Calculated properties

compound & space group & method & optical absorption per unit volume of a small spherical particle in water between 400 and 700 nm [μm²/μm³] & optical absorption per unit volume of a small spherical particle in water between 700 and 1350 nm [μm²/μm³] \\
\hline
Mg3Ru2ZnSn3 & P-62m & r2SCAN & 11 & 5.6 \\
GeRhTb & Pnma, no. 62 & r2SCAN & 15 & 6.7 \\
Zr4PdZn & I422 & r2SCAN & 17 & 4.0 \\
Cu4GaZn4 & I4/mmm, no. 139 & r2SCAN & 15 & 2.6 \\